Calculated properties

Crystal & System & Method & Remark & C_Q (e²qQ/h) of ¹¹⁵In [MHz] \\
\hline
InGaZnO₄ in the amorphous state & In atom (bonded to 6 O; 3.74 Å from the defect) at interstitial H (charge -1; as H on metal; nearest metals Zn at 1.8 Å, In at 1.8 Å, In at 2.6 Å, In at 3.2 Å and Ga at 3.3 Å) & LAK on r2SCAN geometries & such values missed their lab check, which had only other elements; a learned potential made the glass; usually not the lowest form at this charge; includes a lasting rearrangement of the glass & -215 \\